First-principles data

We ran r²SCAN on a N_C center (next to 2 Mo, 1 Nb and 3 Zr) in Zr2NbMoC4 (space group P-1) (1-in-16 replacement) and found that its density of states within about 0.4 eV of the Fermi level is 0.322 states/eV per atom.
We ran PBEsol on corundum-type dititanium trioxide (space group R-3c) (remark: doubtful) and found that its density of states within about 0.4 eV of the Fermi level is 0.504 states/eV per atom.
When an Ag_Mg center in MgCu3S2Se2 (space group P3m1) (1-in-4 replacement) is calculated with PBEsol, the density of states within about 0.4 eV of the Fermi level is 0.625 states/eV per atom.
When Si2CGe (space group P-4m2) is calculated with PBEsol, the density of states within about 0.4 eV of the Fermi level is 0.208 states/eV per atom.